Computed values

Compound	Method	Density [g/cm³]	States at Fermi level [per eV per atom]
antifluorite Be2Si	DFT (r2SCAN)	2.08	0.121